compound; symmetry; system; theory; remark; result
tetragonal FeNi6(100); No. 139; film 4.9 angstroms in thickness; PBEsol; -; "electronic density of states near the Fermi level (within about 0.2 eV) 1.777 states/eV per atom; spin polarization near the Fermi level -80.99 %; highest spin magnetic moment among all atomic sites 2.873 μB"
SrPtAuSn2; -; thin film exposing the (100) face, film thickness ~9 Å, plane indexed on the ordered lattice, Pb replacing the outermost Sn atoms; HSE06; doubtful; electronic density of states near the Fermi level (within about 0.2 eV) 0.404 states/eV per atom
rhombohedral BaZn2Al(11-20); No. 166; film 4.4 angstroms in thickness; HSE06; -; electronic density of states near the Fermi level (within about 0.2 eV) 0.377 states/eV per atom
tetragonal SrLa2Sn2(100); No. 127; film 9.0 angstroms in thickness; AM05; -; electronic density of states near the Fermi level (within about 0.2 eV) 1.001 states/eV per atom